DFT results

Crystal & Space group & Case & Method & Change in total cell magnetisation on addition of one boron atom [Bohr magnetons] \\
\hline
YHfN$_{2}$ & R$\bar{3}$m & boron interstitial defect & DFT-r2SCAN & 0.00 \\
HfZr2C3 & P-3m1 & interstitial B & DFT-r2SCAN & 0.00 \\
Ca$_{2}$GdO$_{3}$ & P$\bar{3}$m1 & boron interstitial defect & DFT-r2SCAN & 0.25 \\